DFT results

rhombohedral Cr3N2 in R-3c, (0001) slab, 4.7 Å slab by MACE-MPA-0 (machine-learned potential) → surface formation energy 1.96 J m⁻²
Tl2Sn2S3 in C2/c by r2SCAN → calculated largest Eg near the Fermi energy 1.008 eV, calculated HOMO-LUMO energy gap ΔEHL 1.008 eV
monoclinic Ba5Mg in C2/m, (100) slab, 13.6 Å slab by PBEsol → mean nearest-neighbor separation 3.741 angstrom, film thickness (nucleus to nucleus) 11.11 angstrom, separation of the closest pair of atoms 3.620 angstrom
hexagonal VCo7 in P-6m2, Fe_Co defect (site 2 of 3), 1-in-21 replacement by PBEsol (remark: doubtful) → electronic DOS in a window of about ±0.4 eV centered on the Fermi energy 1.124 states/eV per atom, DOS spin polarization near EF -22.65 %, net spin magnetisation per cell 23.23 μ_B, maximum local spin moment 2.054 μ_B
rhombohedral FeCoNi3 in R3m by PBEsol (remark: without LO-TO splitting) → maximum zone-center phonon frequency (no LO-TO splitting) 304 1/cm
InGa3P2Sb2 in P-4m2 by MN12-SX → calculated largest Eg near the Fermi energy 0.592 eV, calculated HOMO-LUMO energy gap ΔEHL 0.592 eV
tetragonal HfVGe in P4/nmm, (001) slab, 7.2 Å slab by r2SCAN+SOC → electronic DOS in a window of about ±0.2 eV centered on the Fermi energy 1.394 states/eV per atom
monoclinic PdCuTe4 in P2/m, Se_Te defect (next to 1 Cu and 2 Pd), 1-in-32 replacement by HSE06 → electronic DOS in a window of about ±0.4 eV centered on the Fermi energy 0.414 states/eV per atom
InAl2Ga2Sb5 in Imm2 by LDA → E_form -0.13 eV per atom
NbMoGe4 in C2/m by HSE06 → calculated Eg 0.00 eV
tetragonal Sc4PS4 in I4/m, Va_Sc (q = 0) defect, 36-atom supercell, elemental reference states by r2SCAN+rVV10 → formation energy E_f 3.85 eV
Bi3Se4 in R-3m, sheet, 1 layer by LDA → calculated Eg 0.00 eV
delafossite YCuO2 in R-3m, La_Y defect, 1-in-7 replacement by HSE06 (remark: doubtful: it includes the strain energy of another functional's geometry) → energy of substitution 0.60 eV
tetragonal MgYPd2 in P4/mmm by PET-OMat-S (machine-learned potential) → E_form -0.79 eV per atom
orthorhombic IrGaGe2 in Cmcm, (110) slab, 7.1 Å slab by HSE06 → calculated Eg 0.00 eV
orthorhombic Nb2WRuO8 in Cmmm, (010) slab, 10.3 Å slab by HSE06 → calculated Eg 0.00 eV
tetragonal V2MoAu in P4/mmm, Zn_Au defect, 1-in-8 replacement by HSE06 → energy of substitution -0.12 eV
Y2S2Te in Immm by PET-OMAD-S (machine-learned potential) → G_Hill 23.29 GPa, aggregate Young's modulus Y (VRH) 59.90 GPa, Poisson's ratio (Voigt–Reuss–Hill average) 0.286, aggregate compressional wave velocity VP 4.292 km/s, S-wave velocity of the polycrystalline material 2.349 km/s, Debye temperature ΘD from the average sound velocity 253.6 K
MgIn3Sn2, (010) surface slab, approximately 14 Å thick, indexed in the ordered unit cell, with Sb on the outermost Sn sites by r2SCAN → work function φ 3.86 eV
Rb5AgAs2 in R-3m by r2SCAN+rVV10+SOC → reciprocal of the direction-averaged inverse hole effective mass 1.211 m_0
monoclinic InGeS3 in C2/m, 2D slab, 2-layer slab by PBEsol+D3(BJ) → electron affinity 4.69 eV
rhombohedral KBS2 in R-3c by B3PW91 → calculated largest Eg near the Fermi energy 4.222 eV, calculated HOMO-LUMO energy gap ΔEHL 4.222 eV
orthorhombic AuGa in Pnma, (110) slab, 9.3 Å slab by PBEsol (remark: doubtful) → electronic DOS in a window of about ±0.2 eV centered on the Fermi energy 0.288 states/eV per atom
Zr3V2C5 in C2/m, Ge substituting for C (next to 3 V and 3 Zr), 1 in 15 by LDA → electronic DOS in a window of about ±0.4 eV centered on the Fermi energy 0.333 states/eV per atom
9R Li in R-3m, (0001) slab, 22.3 Å slab by PET-MAD-S 1.6 (machine-learned potential) → surface formation energy 0.52 J m⁻²
tetragonal CdZn2O3 in I4/mmm, (110) slab, 9.0 Å slab by r2SCAN → ionization potential (IP) 5.03 eV
monoclinic CsLiCdO2 in C2/m by MN12-L → conduction-band effective mass 0.35 m_0
orthorhombic SiC in Amm2, (010) slab, 9.4 Å slab by r2SCAN → mean nearest-neighbor separation 1.776 angstrom, film thickness (nucleus to nucleus) 8.738 angstrom, separation of the closest pair of atoms 1.532 angstrom
hexagonal Hf2PdP2 in P6_3/mmc by MACE-MPA-0 (machine-learned potential) → K0 182 GPa
TiV2Mn in Immm, (100) surface, 4.4 Å film by PBEsol+SOC (remark: doubtful) → work function φ 3.76 eV
hexagonal Co3Pd in P6_3/mmc by PBEsol → average volume per atom 11.6 A^3/atom
rhombohedral Mg3TiRh4 in R-3m, (10-10) slab, 6.3 Å slab by LDA (remark: doubtful: it includes the strain energy of another functional's geometry) → surface formation energy 2.39 J m⁻²